DFT results

HSE06 band edges on the r²SCAN+rVV10 line-up predicts that an MFM capacitor at V = 0 (film: Pca21 ZrO2 (001), both electrodes: MoN (0001) with N termination) (8 cation layers thick, NiAs-type MoN strained to match the film, abrupt interfaces, single domain, polarization referenced to cubic fluorite) (remark: this method missed its lab check; the electrode is strained by up to 7.6%; an electrode reconstructed) has a hole barrier (interface that the polarization points toward) of 1.78 eV.
PBEsol with a finer k-mesh on r²SCAN+rVV10 geometries gives an MFM capacitor at V = 0 (film: Pca21 HfO2 (001), both electrodes: Cu (111)) (single-domain film of 8 cation layers, sharp interfaces, fcc Cu electrodes strained to the film lattice, P relative to cubic fluorite) (remark: the same calculation in HSE06 missed its lab check; the electrode is strained by up to 5.3%) a hole barrier (interface that the polarization points toward) of 1.75 eV.
r²SCAN+rVV10 gives an MFM capacitor at V = 0 (film: Pca21 Hf0.5Zr0.5O2 (001), both electrodes: Cu (111)) (8 cation layers thick, ordered alloy, fcc Cu strained to match the film, abrupt interfaces, single domain, polarization relative to cubic fluorite) (remark: the same calculation in HSE06 missed its lab check) a hole barrier (interface that the polarization points toward) of 1.88 eV.
LDA on r²SCAN+rVV10 geometries gives an MFM capacitor at V = 0 (film: Pca21 Hf0.5Zr0.5O2 (001), both electrodes: NbN (111) with N termination) (ordered alloy, 8 cation layers thick, NbN (NaCl structure) strained to the film's in-plane lattice, single-domain state, abrupt interfaces, polarization zero at cubic fluorite) (remark: the same calculation in HSE06 missed its lab check; an electrode reconstructed) a hole barrier (interface that the polarization points toward) of 0.75 eV.